Calculated properties

| Compound | Symmetry | Theory | Hole density of states mass [m_e] | Effective density of valence states at 300 K [per cm³] | Distance to the next valence band [eV] |
|---|---|---|---|---|---|
| Sn4TeSe3 | Pm | r2SCAN+rVV10 | 1.1 | 3e+19 | 0.37 |
| ThSn2F8 | C2/m | r2SCAN+rVV10 | 6.8 | 4.4e+20 | 0.01 |